CuAl (Cmcm) by r2SCAN -> shear modulus 42.8 GPa, Young's modulus 115 GPa, Poisson ratio 0.35, density 5.65 g/cm³, hydrostatic bulk modulus 126 GPa, universal anisotropy index 5.6; vs expt.: CuAl (body-centred orthorhombic): Young's modulus 138 GPa; CuAl (η, C2/m): density 5.31 g/cm³
VO2 (P-1) by r²SCAN+U -> mean electron mass 5.40 m_e
HfRu2Zn (P4/mmm) by r2SCAN -> quadrupole coupling size (Ru) 2.91 MHz, highest NQR line (Ru) 0.872 MHz, field gradient Vzz (Zn) 0.02 ×10²¹ V/m²
TlThSe2Cl (P21/m) by r²SCAN+rVV10 -> hole mass (along a) 0.41 m_e, hole mass (along b) 0.69 m_e
PbIn2SnCl6 (R3) by r²SCAN+SOC -> r2SCAN gap with the coupling 2.58 eV
triclinic CuWO4 by r2SCAN -> electron density of states mass 10 m_e, effective density of conduction states at 300 K 8e+20 per cm³, distance to the next conduction band of its spin 0.00 eV, hole mass 6.7 m_e, hole density of states mass 9.0 m_e, effective density of valence states at 300 K 6.7e+20 per cm³
CsRb2F3 (Immm) by HSE06 -> calculated least direct gap 7.31 eV, calculated band gap with spin-orbit coupling 7.29 eV
Mn6O5F7 (P1) by r²SCAN+U -> volume 11.4 Å³/atom